When a neutral missing sulfur atom (site 2 of 4) in KInP2S7 in C2 (pure-element reservoirs, 33-atom supercell) is calculated with DFT-r2SCAN (remark: doubtful: it includes the strain energy of another functional's geometry), the formation energy is 1.31 eV. When neutral hydrogen in an interstitial position in Ga3AsSb2 in Cm (pure-element reservoirs, 30-atom supercell) is calculated with WC (remark: doubtful: it includes the strain energy of another functional's geometry), the formation energy is 0.82 eV. We ran DFT-PBEsol on a neutral missing tin atom in PbAl2SnO6 in R3 (pure-element reservoirs, 40-atom supercell) and found that its formation energy is 4.93 eV. When a neutral sulfur antisite on the selenium site (site 1 of 2) in Ge4SSe2Te in Pm (pure-element reservoirs, 32-atom supercell) is calculated with PET-MAD-S 1.6 (machine-learned potential) (remark: doubtful: it includes the strain energy of another functional's geometry), the formation energy is -0.08 eV. When neutral nitrogen in an interstitial position in milotaite (PdSbSe) (pure-element reservoirs, 24-atom supercell) is calculated with AM05 (remark: doubtful: it includes the strain energy of another functional's geometry), the formation energy is 2.80 eV. We ran DFT-r2SCAN on a neutral missing phosphorus atom in Y2PF3 in Cmmm (pure-element reservoirs, 24-atom supercell) and found that its formation energy is 3.81 eV. When a neutral missing tungsten atom (next to 6 S) in a sheet of W3S5Te (pure-element reservoirs, 27-atom supercell) is calculated with DFT-PBE (remark: doubtful), the formation energy is 6.37 eV. We ran DFT-PBE on a neutral Al vacancy (site 3 of 3) in IrCoCu2Al4 in Cmm2 (32-atom cell, from the pure elements) (remark: doubtful: it includes the strain energy of another functional's geometry) and found that its formation energy is 2.56 eV. When a neutral missing carbon atom (next to 1 Ti and 5 Zr) in Zr4TiC5 in C2/m (pure-element reservoirs, 30-atom supercell) is calculated with vdW-DF-C09 (remark: doubtful: it includes the strain energy of another functional's geometry), the formation energy is 1.35 eV. When a neutral missing silicon atom (site 1 of 3) in ZrTi3Si8 in C222 (pure-element reservoirs, 24-atom supercell) is calculated with DFT-PBEsol, the formation energy is 2.85 eV. We ran rVV10 on a neutral Mo vacancy (site 1 of 2) in MoN in P63/mmc (32-atom cell, N-rich) (remark: doubtful: it includes the strain energy of another functional's geometry) and found that its formation energy is -0.84 eV. When a neutral O interstitial in 2H-TaSe2 in P63/mmc (24-atom cell, Ta-rich) is calculated with SevenNet-l3i5 (machine-learned potential) (remark: doubtful: it includes the strain energy of another functional's geometry), the formation energy is -0.59 eV. We ran DFT (LDA) on a neutral missing phosphorus atom in Ga3PSb2 in P3m1 (pure-element reservoirs, 24-atom supercell) (remark: doubtful: it includes the strain energy of another functional's geometry) and found that its formation energy is 2.35 eV. When a neutral zinc antisite on the cadmium site in CdZn3S3Se in Cm (biaxially strained by +1.6% in the (001) plane (ordered-cell indices), supercell of 32 atoms, chemical potentials of the pure elements) is calculated with BLYP+D3 (remark: doubtful: it includes the strain energy of another functional's geometry), the formation energy is -0.06 eV. We ran DFT-PBEsol on the neutral aluminum self-interstitial in Al2O3 in R3m (35-atom supercell, Al-rich conditions) (remark: doubtful: it includes the strain energy of another functional's geometry) and found that its formation energy is 5.48 eV. When a neutral aluminum antisite on the scandium site in Sc2AlN3 in Immm (pure-element reservoirs, 30-atom supercell) is calculated with PW91 (remark: doubtful: it includes the strain energy of another functional's geometry), the formation energy is 1.72 eV.